According to HSE06, Ge substituting for Bi (GeBi) (site 2 of 2) in Y3BiO6 in R-3 (1 in 4) has a lattice parameter along the a axis of 9.548 Å, a c-axis length of 11.46 Å, a ⟨d⟩ from the doped site to its 6 NNs of 2.142 Å and a change in cell volume per atom of -2.407 %. At the r2SCAN level, Ge substituting for As (GeAs) in Y4SbAsSe2 in P2/m (1 in 4) shows a lattice parameter along the a axis of 7.205 Å, a b-axis lattice constant of 4.174 Å, a c-axis length of 7.266 Å, a ⟨d⟩ from the doped site to its 6 NNs of 2.873 Å and a change in cell volume per atom of 0.388 %. At the HSE06 level, Li4MoO5 in P-1 shows a lattice parameter along the a axis of 5.042 Å, a b-axis lattice constant of 5.136 Å and a c-axis length of 7.638 Å. At the r2SCAN level, NbVC in P3m1 shows a lattice parameter along the a axis of 3.024 Å and a c-axis length of 14.23 Å.